Na3As-type Rb3As [P6_3/mmc], (0001)-oriented surface, 21.8 Å slab by PET-OMat-S (machine-learned potential) -> γ_surf 0.14 J m-2
ordered Hf0.5Zr0.5O2 [Pmmn], (100)-oriented surface, 3.6 Å slab by PBE -> γ_surf 0.80 J m-2
Al, (111)-oriented surface, 11.7 Å slab by LDA (remark: doubtful: it includes the strain energy of another functional's geometry) -> γ_surf 0.99 J m-2 [lab value: Al (Fm-3m): mean surface energy = 1.14 J/m² (at 23-32% of melting temperature, possibly oxidized surface, void annealing)]
Ta2VW3 [Cmmm], (010) surface, 4.5 Å film by PBE (remark: doubtful: it includes the strain energy of another functional's geometry) -> γ_surf 2.88 J m-2
PtGe2 [Pnnm], (100)-oriented surface, 14.4 Å slab by PET-OMAD-S (machine-learned potential) -> γ_surf 1.62 J m-2
InN, (11-20)-oriented surface, 9.0 Å slab by PBE+D3 (remark: doubtful: it includes the strain energy of another functional's geometry) -> γ_surf 1.49 J m-2
Ru, (0001)-oriented surface, 10.7 Å slab by RPBE -> γ_surf 2.44 J m-2
PtCoOSe [R3m], (11-20) surface, 9.4 Å film by PBE -> γ_surf 0.53 J m-2
Cd3STe2 [I-4m2], (100)-oriented surface, 6.8 Å slab by LDA (remark: doubtful: it includes the strain energy of another functional's geometry) -> γ_surf 0.45 J m-2
Cu3Al [Pmmn], (100) surface, 8.5 Å film by EAM (force field) -> γ_surf 1.17 J m-2
In2NAs [P3m1], (11-20)-oriented surface, 7.7 Å slab by AM05 (remark: doubtful: it includes the strain energy of another functional's geometry) -> γ_surf 0.25 J m-2
NbPt2 [Immm], (010)-oriented surface, 4.0 Å slab by MACE-MPA-0 (machine-learned potential) -> γ_surf 2.19 J m-2
InGaAlAs3 [P3m1], (11-20)-oriented surface, 8.3 Å slab by PBE -> γ_surf 0.52 J m-2
CuS [Cmcm], (001)-oriented surface, 13.2 Å slab by LDA -> γ_surf 0.85 J m-2
alpha-Ti [P6_3/mmc], (11-20)-oriented surface, 8.8 Å slab by MEAM (force field) -> γ_surf 2.55 J m-2 [lab value: Ti (P63/mmc): mean surface energy = 1.7 J/m²]
WMoC [Pna2_1], (010)-oriented surface, 9.1 Å slab by optB88-vdW (remark: doubtful: it includes the strain energy of another functional's geometry) -> γ_surf 3.23 J m-2
CoMn [Pm-3m], (110)-oriented surface, 9.9 Å slab by PBE (remark: doubtful: it includes the strain energy of another functional's geometry) -> γ_surf 2.49 J m-2
Cs2PtC2 [P-3m1], (11-20)-oriented surface, 11.2 Å slab by r2SCAN (remark: doubtful: it includes the strain energy of another functional's geometry) -> γ_surf 0.30 J m-2
NaCl-type TlBr, (110)-oriented surface, 4.6 Å slab by PW91 (remark: doubtful: it includes the strain energy of another functional's geometry) -> γ_surf 0.08 J m-2
Li2CrO3 [Cc], (010)-oriented surface, 8.4 Å slab by LDA (remark: doubtful: it includes the strain energy of another functional's geometry) -> γ_surf 1.58 J m-2
ordered Hf0.5Ti0.5O2 [Pmc2_1], (110)-oriented surface, 3.6 Å slab by SevenNet-0 (machine-learned potential) (remark: doubtful) -> γ_surf 0.44 J m-2
4H-Ag [P63/mmc], (0001) surface, 7.1 Å film by PBEsol -> γ_surf 0.98 J m-2 [lab value: Ag (Fm-3m): mean surface energy = 1.14 J/m²]
Ti3NbAl2C2 [P3m1], (11-20)-oriented surface, 6.1 Å slab by PBE -> γ_surf 2.44 J m-2
SnGe4C [P3m1], (11-20)-oriented surface, 5.9 Å slab by PBE -> γ_surf 0.23 J m-2